- NH2/NH-terminated amorphous Si3N4 (4.3 NH2/nm², 4.3 NH/nm²), reaction N-H* + Hf(MeCp)2Me(OMe) → N-Hf(MeCp)2(OMe)* + CH4 (Hf(MeCp)2Me(OMe) = methoxo(methyl)bis(methylcyclopentadienyl)hafnium) at a full inhibitor layer of acetylacetone (enol) (bound by Hacac + NH2* → C5H7O2* + NH3; 3.4 per nm²), less one molecule per cell,, slab cell with a surface area of 1.16 nm²: r²SCAN+rVV10 (remark: an unconfirmed saddle; one patch of a glass that a learned potential made; the slab has a lower form) Bader charge on the reacting N atom in the transition state -1.71 e, Bader charge on the reacting H atom in the transition state 0.30 e, Bader charge on the reacting Hf atom in the transition state 2.30 e, Bader charge on the reacting C atom in the transition state -0.41 e
- dissociation step *CCCCC → *CCCC + *C on the Si-terminated (10-12) facet of NbSi2: harmonic transition-state theory on RPBE//rev-vdW-DF2 (remark: the surface itself rearranges) log₁₀ of the forward rate constant k_f (s⁻¹) at 200 °C -2.2, log₁₀ of the forward rate constant k_f (s⁻¹) at 300 °C 0.4, log₁₀ of the forward rate constant k_f (s⁻¹) at 400 °C 2.2, log10(k_rev/s⁻¹) at 300 °C, per site at unit coverages -2.4
- gaseous ZrF4(NMe3), name: tetrafluoro(trimethylamine)zirconium: binary-encounter-Bethe (BEB) theory on Hartree-Fock orbitals with an ωB97M-V threshold (remark: not checked against measurements; Hartree-Fock's electronic state may differ from DFT's) total ionization cross section at an incident electron energy of 12 eV 0.121 Å², total ionization cross section at an incident electron energy of 15 eV 0.428 Å², total ionization cross section at an incident electron energy of 20 eV 2.72 Å², total ionization cross section at an incident electron energy of 30 eV 7.99 Å², total ionization cross section at an incident electron energy of 50 eV 13.4 Å², total ionization cross section at an incident electron energy of 70 eV 15.5 Å²
- methylated amorphous SiO2 as a model for SiOCH, with 2.8 Si–CH3 nm⁻² and 1.4 OH nm⁻², reaction Ru(tmm)(CO)3 → Ru(tmm)(CO)2* + CO (Ru(tmm)(CO)3 = tricarbonyl(trimethylenemethane)ruthenium) at a full inhibitor layer of butanoic acid (bound by nPrCOOH + OH* → C4H7O2* + H2O; 0.7 per nm²), slab cell with a surface area of 1.45 nm²: HSE06-D3(BJ)//r²SCAN+rVV10 (remark: not checked against measurements; one patch of a glass that a learned potential made; the slab may have a lower form) energy change of reaction from isolated reactants to adsorbed products 0.78 eV, E(separated products) − E(separated reactants) 0.99 eV
- wurtzite GaN (P63mc), interstitial Cr: r²SCAN with HSE06 band edges (remark: a lower state may be missing; less sure for a partly filled d or f shell; the host's gap may be too narrow) (2+/+) double donor level above the valence band 2.38 eV, (2+/+) double donor level below the conduction band 0.83 eV, (+/0) donor level above the valence band 2.88 eV, donor ionization energy (+/0) 0.33 eV
- amorphous InGaZnO4 cooled from the melt at 3 K/ps, O atom (bonded to 1 In and 3 Zn; 2.88 Å from the defect) at an O vacancy holding one H (charge +1; as H on metal; the missing O was bonded to 1 Ga and 3 Zn; nearest metals Ga at 1.8 Å, Zn at 1.9 Å, Zn at 2.9 Å, Zn at 3.1 Å and Ga at 3.3 Å): r2SCAN (remark: such values missed their lab check; a learned potential made the glass; includes a lasting rearrangement of the glass) ¹⁷O quadrupolar coupling constant C_Q -0.87 MHz, quadrupole asymmetry parameter η 0.85
- C2H4 adsorption on AlN(0001) covered by NH2 on 0.75 and NH3 on 0.25 of the top Al atoms, molecular adsorbate, areal density 1.00 nm⁻²: RPBE-D3//r²SCAN+rVV10 (remark: not checked against measurements; the slab has an unscreened polarization field) adsorption energy E_ads (negative = exothermic) -0.23 eV
- unsupported 2-cation-layer (001) slab cleaved from ferroelectric o-ZrO2 (Pca21), polar axis ∥ c, 1×2 cell (53 Å²), 1 O²⁻ per cell adsorbed on the (+) face and as many removed from the (−) face, signs from as-cut P: r²SCAN on r²SCAN+rVV10 geometries (remark: not checked against measurements; the film left that phase as it relaxed, and what it became depends on the search) slab energy in excess of the bulk crystal divided by the total area of both surfaces 1.371 J/m², relative energy with the bulk monoclinic (P21/c) phase set to zero 1191.9 meV per cation, vacuum level (VL) offset of the +P face with respect to the −P face 0.28 eV
- AuCu3-type In3Y, r2SCAN-relaxed structure: r²SCAN + Boltzmann transport with a constant mean free path (remark: this method missed its lab check) single-band carrier concentration at 295 K from the absolute value of the mean R_H 6.41 ×10²² cm⁻³, Hall mobility per nm of mean free path at 295 K 0.865 cm²/Vs
- rutile O2Sn (P4_2/mnm, tetragonal), boron-on-oxygen substitution: DD-RSH-CAM (remark: this charge state isn't settled) distance between B and its nearest neighbor O in the +5 charge state 1.47 Å, distance of the B atom from the lattice site, charge +5 1.84 Å, distance between B and its nearest neighbor O in the +3 charge state 1.49 Å, distance of the B atom from the lattice site, charge +3 2.99 Å, distance between B and its nearest neighbor O in the +2 charge state 1.46 Å, distance of the B atom from the lattice site, charge +2 3.11 Å
- the reaction Ir(chd)* → Ir(cyclo[CH2CHCHCHCHCH])* + H* on Ir(111), chd: 1,3-cyclohexadiene: r²SCAN+rVV10//rev-vdW-DF2 (remark: this method puts whole depositions too far uphill) ΔE of reaction with adsorbates at infinite separation -0.14 eV
- gas-phase dissociative electron attachment e⁻ + 4-ClC6H4NH2 → C6H4Cl⁻ (SMILES Clc1cc[c]cc1) + NH2, parent molecule: 4-chloroaniline: ωB97M-V//ωB97X-D3(BJ) (remark: not checked against measurements) 0 K thermochemical limit for the reaction 3.04 eV